C2H6 adsorbed on the hydroxylated (0001) surface of α-Al2O3, with 15.3 bridging OH groups per nm², molecularly adsorbed at 0.73 per nm² | r2SCAN+rVV10 | E_def,surf: 0.00 eV | adsorbate strain energy (distortion/interaction analysis): 0.00 eV | adsorbate-slab interaction energy, excluding deformation energies: -0.27 eV | dispersion component of the adsorption energy from the nonlocal correlation functional: -0.16 eV
gaseous MoCl5(NHMe), name: pentachloro(methylamido)molybdenum | B2GP-PLYP-D3(BJ)//ωB97X-D3(BJ) (remark: not checked against measurements; the ion is at best metastable) | adiabatic ionization energy (AIE): 8.99 eV
aqueous cleavage of the Si-O bond of Si(OH)3-OAl(OH)3⁻ (a cluster model of a silicate of Al) by H3PO4, explicit solvation by 3 further H2O, 1 mol dm⁻³ etchant, by an associative mechanism | B3LYP-D4/C-PCM (remark: this method missed its lab check; the metal has fewer neighbors than in many solids, so may react far more easily than its film; the metal may hold too few waters; forms with a further bridge, which can be much lower, were left out) | ΔG at 25 °C from the lower to the upper of the two points defining the ωB97M-V barrier: 86.6 kJ mol⁻¹
gaseous O3, name: ozone | binary-encounter-Bethe (BEB) theory on Hartree-Fock orbitals with an ωB97M-V threshold (remark: not checked against measurements; its ionization threshold is unsure; spin-contaminated) | ⟨σ_ion v⟩ for Maxwellian electrons at kT_e = 2 eV: 1.6e-17 m³/s | ⟨σ_ion v⟩ for Maxwellian electrons at kT_e = 3 eV: 2.1e-16 m³/s | ⟨σ_ion v⟩ for Maxwellian electrons at kT_e = 5 eV: 2.1e-15 m³/s | ⟨σ_ion v⟩ for Maxwellian electrons at kT_e = 10 eV: 1.6e-14 m³/s
Cl substituting for Si at the coincidence interface of Si-terminated NiSi2(111) with Ti-terminated TiN(111), substitution at the most open Si site, coverage one solute per 0.88 nm², 7 and 12 surface cells matched, relative rotation 10.9°, TiN strained -2.8% and -2.8% | DFT (r2SCAN) (remark: not checked against measurements; an idealized interface, with no sites tried inside the TiN) | segregation energy E_seg (zero: solute substituting in bulk NiSi2, negative: bound): -1.50 eV
TiI3 adsorbed on N/Ti-terminated TiN(100) | rev-vdW-DF2 | shortest Ti-N distance (adsorbate Ti, surface N): 1.94 angstrom | shortest adsorbate-surface Ti-Ti bond length: 2.92 angstrom | shortest I-Ti distance (adsorbate I, surface Ti): 2.94 angstrom | longest Ti-I bond length in the adsorbate: 2.73 angstrom
a free-standing (101) film of 8 cation layers cut from polar orthorhombic (Pca21) HfO2, polar axis c, bare | PBEsol on r2SCAN+rVV10 geometries (remark: not checked against measurements; it may have no barrier to the lower form; only metastable) | difference in vacuum energy level, positively poled face minus negatively poled face: -2.41 eV
calcium fluoride (CaF2) [Fm-3m], Si substituting for F | DD-RSH-CAM (remark: an unsure finite-size correction; the host's gap may be too wide) | (+5/+3) charge transition level above the VBM: 7.75 eV | (+5/+3) charge transition level below the CBM: 5.59 eV
polar Pca2₁ ZrO2 containing Yb on 18.8% of cation sites together with compensating O-site vacancies on 4.69% of O sites, zero external stress, one Zr26Yb6O61 SQS supercell, one domain, index 1 for the long axis and 3 for the polar axis, pointing along P relative to fluorite | r2SCAN+rVV10 (remark: the polar phase is strongly distorted; functionals disagree widely) | clamped-ion e33: 0.40 C/m2 | e33 − e33^(0), with e33^(0) the clamped-ion term: -0.49 C/m2
amorphous oxide of In and Ga in the atomic ratio 3:1, H atom (neighbours Ga at 1.69 Å (which has 3 O), In at 1.99 Å (5 O); nearest O at 2.73 and 2.76 Å) at an O vacancy holding one H (charge +1; as H on metal; the missing O was bonded to 2 In and 2 Ga; nearest metals Ga at 2.0 Å, In at 2.1 Å, Ga at 2.3 Å, In at 2.7 Å and Ga at 3.3 Å) | DFT (r2SCAN) (remark: such values missed their lab check, which had only other elements; a learned potential made the glass) | ²H quadrupole coupling constant C_Q: 0.066 MHz | EFG tensor asymmetry: 0.23
gaseous Se(SiMe3), name: (trimethylsilyl)selenium | B2GP-PLYP-D3(BJ)//ωB97X-D3(BJ) (remark: not checked against measurements) | vertical IE: 8.65 eV | adiabatic ionization energy (AIE): 8.39 eV | VEA: 2.17 eV | adiabatic electron affinity: 2.40 eV | negative-ion vertical detachment energy: 2.62 eV
amorphous oxide of In and Ga in the atomic ratio 1:2, O atom (bonded to 3 Ga at 1.84 to 2.03 Å), quenched structure 1, no defects | HSE06 on r2SCAN geometries (remark: such values missed their lab check; a learned potential made the glass) | ¹⁷O NMR quadrupolar coupling parameter C_Q: 6.29 MHz
vapor-phase conversion of Al(CH3)2Cl and CH3 into Al(CH3)2 and CH3Cl by an abstraction mechanism | PW6B95-D3(BJ)//ωB97X-D3(BJ) | reaction enthalpy ΔHr (298 K): 155.5 kJ mol⁻¹
a free-standing (111) film of 5 cation layers cut from polar orthorhombic (Pca21) ZrO2, polar axis c, 1×2 cell, with 3 × (OH⁻ added on the positive face and H⁺ added on the negative face) per 92 Å² cell | one-shot HSE06 on r2SCAN+rVV10 orbitals and geometries (remark: not checked against measurements; includes the effect of the field from its faces' net charge) | surface excess energy per unit area relative to the parent crystal and gaseous H2O at 0 K, averaged over both sides: 0.851 J/m^2 | E_rel w.r.t. monoclinic P21/c bulk and H2O(g) at 0 K: 305.3 meV per cation | reaction energy relative to the bare film per pair of charges added to the surfaces, with uptake of H2O (negative if favorable): -1.503 eV
iPrOH adsorbed on Si(100)-(2×1), with one H on each dimer atom, molecularly adsorbed at 0.85 per nm² | RPBE-D3//r2SCAN+rVV10 (remark: not checked against measurements) | adsorption energy, defined as E(adsorbate/surface) − E(surface) − E(free adsorbate): -0.29 eV
the reaction SiF4* → SiF3* + F* on Mo(321) precovered with 16.2 Si per nm², 1.11 nm² cell | harmonic transition-state theory on RPBE//rev-vdW-DF2 (remark: the surface itself rearranges) | log₁₀(k_−1/s⁻¹), reverse step, per site with θ = 1 for each reacting adsorbate, T = 300 °C: -1.0